DFT results

rev-vdW-DF2 gives CH2NHC adsorbed on Si-terminated CoSi2(111) a net Bader charge on the adsorbate of -1.21 e, a work function change on adsorption (one adsorbate per 1.12 nm²) of -0.85 eV and a highest harmonic wavenumber of the adsorbate of 3382 cm-1. transition-state theory on rev-vdW-DF2//r²SCAN+rVV10 predicts that pyridine adsorbed on model Ru native oxide: disordered RuO2 overlayer on Ru(0001), 3.8 OH per nm² (1.57 nm² periodic slab, gas held at 10 Pa) (remark: not checked against measurements; includes a rearrangement of the surface; its electronic state is in doubt; one patch of a glass that a learned potential made) has a log10 of the equilibrium fractional coverage by the intact molecule, ignoring reactions (250 °C) of -1.1. r²SCAN+rVV10 predicts that adsorbed CF2 on an unsupported WSe2 monolayer (adsorbed as the whole molecule, 0.66 per square nanometre) (remark: not checked against measurements) has an adsorption energy (negative if bound) of -0.19 eV. ωB97M-V/SMD//B3LYP-D4 gives Si–Si bond rupture in aqueous medium with HF2⁻ as the etching species (silicon represented by the cluster Si(SiH3)F2–SiH3) (associative pathway, 3 additional explicit waters, etchant concentration 1 mol/L) (remark: this method missed its lab check) an electronic energy of the fourth transition state relative to the separated reactants (2 H transfers) of -33.7 kJ/mol and an electronic energy of the product complex relative to the separated reactants of -199.2 kJ/mol. r²SCAN + dilute-defect thermodynamics predicts that the point defect Ni_i in Ni5Al3 [Cmmm, #65] (near-⟨001⟩ Ni-Ni dumbbell on the Ni sublattice, a axis shorter than b) (remark: not checked against measurements) has an effective (Arrhenius) formation energy at 300 °C (stoichiometric crystal) of 3.92 eV, an effective (Arrhenius) formation energy at 300 °C (0.2 at.% excess Al) of 4.09 eV and an effective (Arrhenius) formation energy at 300 °C (0.2 at.% excess Ni) of 3.76 eV. PBEsol predicts that Mg/Si co-substituted wurtzite GaN with cation-site fractions of 12.5% Mg and 12.5% Si (fully relaxed Ga36Mg6Si6N48 supercell, one special quasi-random structure) (remark: not checked against measurements) has an electromechanical coupling kt² of 2.1 %. HSE06 (relaxed in HSE06) predicts that the O2 interstitial in amorphous InGaZnO4 (cavity-adjacent site, triplet η¹-O2 on In when q = 0, r(In–O) = 2.62 Å, terminal O not metal-coordinated, EC − EF = 0, relative to O2(g)) (remark: a learned potential made the glass; not checked against measurements, and a related check on crystals missed; without dispersion; one site in one model; includes a lasting rearrangement of the glass) has a formation energy (charge -2) of -0.68 eV. rev-vdW-DF2//r²SCAN+rVV10 predicts that the etch step (*Ge)(*GeH)2GeF + H2O(g) → (*Ge)(*GeH)GeF(OH) + *GeH2 (H2O breaking the Ge-Ge chain bond) on (110) surface of germanium with every outermost atom terminated by a single hydrogen atom (1.36 nm² slab model) (remark: not checked against measurements) has an adsorption energy before reaction (negative if bound) of -0.29 eV and a reaction energy (from the separated reactants to the product) of 0.79 eV. r²SCAN+rVV10//rev-vdW-DF2 gives the reaction Mo(CH2CHCHCH2)2* + O* → Mo(CH2CHCHCH2)(CH2CHCCH2)* + OH* on the Mo(110) surface (remark: this method puts whole depositions too far uphill) a reaction energy (each species adsorbed separately) of 0.76 eV. optB88-vdW//rev-vdW-DF2 predicts that the dissociation of SiCl2OC(CH3)(CHC(CH3)(O))* into acac* and SiCl2* on Ru/Si-terminated RuSi(110) (CsCl structure) (acac: acetylacetonate) (remark: not checked against measurements) has a reaction energy (each species adsorbed separately) of 0.60 eV. rev-vdW-DF2//r²SCAN+rVV10 predicts that Zr(NMe2)4 adsorbed on α-quartz SiO2(0001) with 9.7 geminal silanols per nm² (adsorbed as the whole molecule, 0.70 per square nanometre) (remark: the same calculation in r2SCAN+rVV10 missed its lab check; at best metastable, as a reacted form is lower in r2SCAN+rVV10) has an adsorption energy (negative if bound) of -0.60 eV. RPBE predicts that an ordered alloy with Zn substituting for 1 of 8 Ga atoms in GaAs [F-43m, #216] (cell formula Ga7ZnAs8, SG F-43m, charge 0, shear plane (111), shear direction [11-2], other σij = 0) has a true shear stress (at 21% shear strain) of 4.09 GPa, a true shear stress (at 24.5% shear strain) of 4.46 GPa, a true shear stress (at 28% shear strain) of 4.74 GPa, a true shear stress (at 31.5% shear strain) of 4.94 GPa, a true shear stress (at 35% shear strain) of 5.05 GPa and a true shear stress (at 38.5% shear strain) of 5.04 GPa.